{"formula": "LaIr₂Zn₅", "sg": "Immm, orthorhombic", "xc": "r²SCAN", "per-atom electron population of the occupied Zn(3d) states": 10, "DOS-weighted average of E − EF over occupied Zn 3d states [eV]": -7.31}
{"formula": "FrNa5As2", "sg": "Immm", "xc": "r2SCAN+rVV10 shifted to the HSE06 gap", "calculated energy difference ΔE (absorption onset minus band gap) [eV]": 0.11, "direct absorption onset at α = 10 μm⁻¹ [eV]": 1.73, "optical absorption coefficient for vertical transitions at a wavelength of 589 nm [per μm]": 19, "maximum theoretical PV efficiency for a 0.5-micrometer-thick absorber (direct absorption only) [%]": 6.3}
{"formula": "C12H10ClIN2", "sg": "P-1", "xc": "HSE06", "calculated smallest direct gap [eV]": 2.54, "calculated band gap in the presence of spin-orbit coupling [eV]": 2.28, "calculated minimum direct band gap with spin-orbit coupling [eV]": 2.28}
{"formula": "Hg₂V₃Cl₈", "sg": "C2/m, monoclinic", "xc": "r2SCAN+U+rVV10", "magnetization [T]": 0.23, "DOS spin polarization at EF [%]": 71}
{"formula": "V4Cr2Ga3C3", "sg": "C2/c", "xc": "r²SCAN", "mean net atomic charge of V from Bader analysis [e]": 1.25, "mean net atomic charge of Cr from Bader analysis [e]": 0.92, "mean net atomic charge of Ga from Bader analysis [e]": -0.56, "mean net atomic charge of C from Bader analysis [e]": -1.72}
{"formula": "La₂PdAu₃Zn₄", "sg": "P4̄m2, tetragonal", "xc": "r²SCAN", "imaginary part of the dielectric constant due to interband transitions at 3 eV": 5.8, "imaginary part of the dielectric constant due to interband transitions at 5 eV": 6.6}
{"formula": "Ti₆TaIn", "sg": "R3̄m, rhombohedral", "xc": "r²SCAN", "Ti 3d projected DOS at the Fermi level (states/eV per Ti atom)": 0.96, "Ta 5d projected DOS at the Fermi level (states/eV per Ta atom)": 0.88, "In 5s projected DOS at the Fermi level (states/eV per In atom)": 0.023, "In 5p projected DOS at the Fermi level (states/eV per In atom)": 0.31}
{"formula": "K₂Ge₄O₇", "sg": "P3̄m1, trigonal", "xc": "r²SCAN", "mean net atomic charge of K from Bader analysis [e]": 0.87, "mean net atomic charge of Ge from Bader analysis [e]": 1.90, "mean net atomic charge of O from Bader analysis [e]": -1.33}
{"formula": "GaAsO₃", "sg": "Pcca, orthorhombic", "xc": "r²SCAN", "per-atom electron population of the occupied Ga(4s) states": 0.5, "gallium 4s band centre (filled states only, valence band top at zero) [eV]": -6.64, "per-atom electron population of the occupied Ga(4p) states": 0.8, "gallium 4p band centre (filled states only, valence band top at zero) [eV]": -4.45, "per-atom electron population of the occupied As(4s) states": 1.5, "arsenic 4s band centre (filled states only, valence band top at zero) [eV]": -7.82}
{"formula": "Ag₂SnSiS₄", "sg": "Pmn2₁, orthorhombic", "xc": "r²SCAN", "Vzz at the Ag nucleus [×10²¹ V/m²]": -4.24, "EFG asymmetry parameter η at the Ag site": 0.96, "Vzz at the Sn nucleus [×10²¹ V/m²]": -11.1, "EFG asymmetry parameter η at the Sn site": 0.00, "Vzz at the Si nucleus [×10²¹ V/m²]": 1.29, "EFG asymmetry parameter η at the Si site": 0.88}
{"formula": "Rh₆Zn₅P", "sg": "Immm, orthorhombic", "xc": "r²SCAN", "ΔHf [eV atom⁻¹]": -0.55}
{"formula": "ScPtAuIn", "sg": "F4̄3m, cubic", "xc": "r²SCAN", "G [GPa]": 31.9, "elastic modulus [GPa]": 88.8, "Poisson's ratio": 0.39, "density [g/cm³]": 12.5, "bulk modulus [GPa]": 136, "universal anisotropy": 3.4}
{"formula": "Sc2Ni2Si3", "sg": "Cmcm", "xc": "r²SCAN", "imaginary part of the dielectric constant due to interband transitions at 3 eV": 13, "imaginary part of the dielectric constant due to interband transitions at 5 eV": 10}
{"formula": "Co₃Ga", "sg": "Pmmn, orthorhombic", "xc": "r²SCAN", "C11 [GPa]": 335, "C12 [GPa]": 116, "C13 [GPa]": 116, "C22 [GPa]": 335, "C23 [GPa]": 160, "C33 [GPa]": 275}
{"formula": "Cu2Ag7", "sg": "I4/mmm", "xc": "r²SCAN", "real part of the dielectric function at 633 nm": -16, "Im(ε) at 633 nm": 2.5}
{"formula": "Pd₂Au₂Zn₇", "sg": "C2/m, monoclinic", "xc": "r²SCAN", "average interband dielectric loss factor ε″ over the 800–2500 nm band": 44}